Simulation summary

the gas-phase abstraction Hf(N(CH3)2)4 + CH3 → Hf(CH3NCH2)(N(CH3)2)3 + CH4
functional: PBE0-D3(BJ)//ωB97X-D3(BJ)
remark: the same calculation in ωB97M-V missed its lab check on transition metals' reaction enthalpies
enthalpy change from reactants to products at 298 K: -67.1 kJ/mol

insertion channel of the gas-phase SiCl₂ + Sn(CH₃)₄ reaction leading to Sn(SiCl₂CH₃)(CH₃)₃
functional: ωB97M-V//ωB97X-D3(BJ)
enthalpy change from reactants to products at 298 K: -184.5 kJ/mol
ΔG_rxn (100 °C, 1 bar): -126.5 kJ/mol
ΔG_rxn (200 °C, 1 bar): -110.1 kJ/mol
ΔG_rxn (300 °C, 1 bar): -93.7 kJ/mol
ΔG_rxn (400 °C, 1 bar): -77.3 kJ/mol